Task: estimate the MACE-MPA-0 (machine-learned potential) result for FeGeSi in #69 (+3% equibiaxial strain in (001)).
Answer: cell volume per atom 14.0 Å³ per atom